Calculated properties

Q: What does r2SCAN give for SrCo2O3 (strontium cobalt oxide) (Cmmm) (remark: doubtful: the cells may be in different spin or electronic states, so their differences needn't come from the stated change)?
A: The a is 3.852 Å.

Q: What does HSE06 give for Pb2SnSSe2 (I4/mmm)?
A: The a is 6.078 Å, the b-axis lattice constant is 6.079 Å, the unit-cell parameter c is 18.13 Å, the ρ is 7.171 g/cc, the mean nearest-neighbor separation is 2.959 Å and the average nearest-neighbor distance around Se (CN = 6) is 3.047 Å.

Task: estimate the r2SCAN result for Mg3SSe2 (Cc).
Answer: a 7.154 Å, b-axis lattice constant 12.40 Å and unit-cell parameter c 7.148 Å

Q: What does r2SCAN give for a tin-for-aluminum substitution (SnAl) in YAlGeO5 (Pbam) (sublattice concentration 1/4)?
A: The a is 7.238 Å, the b-axis lattice constant is 8.496 Å, the unit-cell parameter c is 5.733 Å, the average distance from the dopant site to its 6 nearest neighbors is 2.037 Å and the relative change in volume per atom is 4.091 %.

Q: What does r2SCAN give for Zr substituting for Hf in Hf2Nb2Ti3C7 (R-3m) (16.7% Zr)?
A: The a is 3.165 Å, the unit-cell parameter c is 54.09 Å, the average distance from the dopant site to its 6 nearest neighbors is 2.295 Å and the relative change in volume per atom is 0.237 %.

Task: estimate the HSE06 result for MgHfTi2O7 (magnesium hafnium titanium oxide) (C2).
Answer: a 6.340 Å, b-axis lattice constant 8.836 Å and unit-cell parameter c 5.179 Å

Task: estimate the r2SCAN result for Sn substituting for Al in Y3AlN (Pm-3m) (1 in 8).
Answer: a 4.771 Å, average distance from the dopant site to its 12 nearest neighbors 3.402 Å and relative change in volume per atom 0.100 %

Q: What does r2SCAN give for a selenium-for-arsenic substitution (SeAs) in Cs2In2As2O (C2/m) (sublattice concentration 1/8)?
A: The a is 13.12 Å, the b-axis lattice constant is 4.494 Å, the unit-cell parameter c is 8.467 Å, the average distance from the dopant site to its 3 nearest neighbors is 2.808 Å and the relative change in volume per atom is 0.916 %.

Task: estimate the r2SCAN result for Na substituting for Al (site 1 of 2) in CaAl2O4 (P21/m) (1 in 8).
Answer: a 5.649 Å, b-axis lattice constant 3.775 Å, unit-cell parameter c 7.196 Å, average distance from the dopant site to its 6 nearest neighbors 2.199 Å and relative change in volume per atom 4.000 %

Task: estimate the HSE06 result for Zn3Si3WO12 (R3).
Answer: a 10.97 Å and unit-cell parameter c 7.410 Å

Q: What does r2SCAN give for a silicon-for-phosphorus substitution (SiP) (site 1 of 6) in In2GaP3 (indium gallium phosphide) (Cm) (8.33% Si-doped)?
A: The a is 15.15 Å, the b-axis lattice constant is 4.040 Å, the unit-cell parameter c is 9.781 Å, the average distance from the dopant site to its 4 nearest neighbors is 2.473 Å and the relative change in volume per atom is 0.568 %.

Task: estimate the r2SCAN result for a germanium-for-arsenic substitution (GeAs) in Pd2AsTe (P2_1/c) (sublattice concentration 1/8).
Answer: a 8.216 Å, b-axis lattice constant 6.559 Å, unit-cell parameter c 5.887 Å, average distance from the dopant site to its 7 nearest neighbors 2.631 Å and relative change in volume per atom -0.231 %

Q: What does r2SCAN give for In8As7Sb (P-4m2)?
A: The a is 8.729 Å and the unit-cell parameter c is 6.158 Å.

Q: What does HSE06 give for a vanadium-for-tantalum substitution in Y2TaNbO8 (yttrium tantalum niobium oxide) (Cm) (sublattice concentration 1/4)?
A: The a is 13.36 Å, the b-axis lattice constant is 3.993 Å, the unit-cell parameter c is 7.062 Å, the average distance from the dopant site to its 6 nearest neighbors is 1.944 Å and the relative change in volume per atom is -0.547 %.

Q: What does r2SCAN give for La4N2Se3 (C2/c)?
A: The a is 13.40 Å, the b-axis lattice constant is 10.38 Å and the unit-cell parameter c is 6.623 Å.

Task: estimate the r2SCAN result for Se substituting for P (site 4 of 10) in BaSi7P10 (P1) (10% Se).
Answer: a 6.200 Å, b-axis lattice constant 8.205 Å, unit-cell parameter c 8.181 Å, average distance from the dopant site to its 3 nearest neighbors 2.399 Å and relative change in volume per atom 0.215 %